DFT results

Calculations on B4N4Tl in P2/m with r²SCAN+rVV10, from the optical spectrum yield a Drude plasma frequency of 4.35 eV.

Calculations on K3O7W2 in I4/mmm with r²SCAN+rVV10, from the optical spectrum yield a Drude plasma frequency of 2.69 eV.

With r²SCAN, from the optical spectrum, we obtain for Ca4AcIr in I4/m a Drude plasma frequency of 2.93 eV.

Calculations on K2MgSb in P4/nmm (wavelength: 555, thickness: 200) with PBEsol, from the optical spectrum yield a Drude plasma frequency of 2.21 eV.

Calculations on C8Cl4Mo2NO2 in Amm2 (wavelength: 633, thickness: 10) with r²SCAN, from the optical spectrum yield a Drude plasma frequency of 3.50 eV.

Calculations on GeH2Rb2 in P-1 (wavelength: 555, thickness: 200) with r²SCAN, from the optical spectrum yield a Drude plasma frequency of 1.85 eV.

Calculations on Ge4NdO12Sr3 in P4/mmm with r²SCAN+rVV10, from the optical spectrum yield a Drude plasma frequency of 3.34 eV.

Calculations on MgN3Zr2 in Immm with r²SCAN, from the optical spectrum yield a Drude plasma frequency of 5.06 eV.

Calculations on La2ZnGaN2 in P4mm with r²SCAN, from the optical spectrum yield a Drude plasma frequency of 4.87 eV.

With r²SCAN, from the optical spectrum, we obtain for CuPd3Zn5 in P-31m a Drude plasma frequency of 8.10 eV.

With r²SCAN, from the optical spectrum, we obtain for Sc18C2O6N9H in Pmmm a Drude plasma frequency of 3.13 eV.

With r²SCAN, from the optical spectrum, we obtain for Na3Se7Zr4 in C2/m a Drude plasma frequency of 1.91 eV.

With r²SCAN+rVV10, from the optical spectrum, we obtain for LiTe3 in Im-3m (wavelength: 633, thickness: 10) a Drude plasma frequency of 7.08 eV.

Calculations on MoO4Sn in P21/c with r²SCAN, from the optical spectrum yield a Drude plasma frequency of 1.46 eV.

With r²SCAN, from the optical spectrum, we obtain for Hg9Rh4Sm11 in Cmmm a Drude plasma frequency of 2.61 eV.

Calculations on KPo4Te3 in R-3m with r²SCAN, from the optical spectrum yield a Drude plasma frequency of 1.91 eV.